First-principles data

Task: estimate the BEEF-vdW on rev-vdW-DF2 geometries result for an ordered monolayer of the silanetriol C2H8O3Si (O-H* + R-Si(OH)3 → O-Si(OH)2R* + H2O, R = ethyl) on OH-covered (0001) face of α-Al$_2$O$_3$ bearing 15.3 bridging OH groups per square nanometre (3.41 molecules/nm², 2 per cell) (remark: this kind of calculation missed its lab check; such changes were mostly too negative; the silanes aren't cross-linked).
Answer: work function shift ΔΦ on coating (vacuum-level step, excluding band bending) 1.45 eV

Q: What does BEEF-vdW on rev-vdW-DF2 geometries give for an ordered monolayer of the thiol C11H24OS (R-SH → RS* + ½ H2, R = 11-hydroxyundecyl) on bare Cu(100) substrate (3.94 molecules/nm², 1 per cell) (remark: this kind of calculation missed its lab check; without the metal adatoms that real thiolates bind; such changes were mostly too negative)?
A: The change in work function after coating (Δφ) is -1.41 eV.

Task: estimate the r2SCAN+rVV10 on rev-vdW-DF2 geometries result for an ordered monolayer of the sulfonic acid C10H5F17O3S (R-SO3H → RSO3* + H*, R = 1H,1H,2H,2H-perfluorodecyl, H* on a surface anion) on (-111) face of bare monoclinic HfO$_2$ (2.29 molecules/nm², 1 per cell) (remark: this kind of calculation missed its lab check; such changes were mostly too negative).
Answer: work function shift ΔΦ on coating (vacuum-level step, excluding band bending) -0.33 eV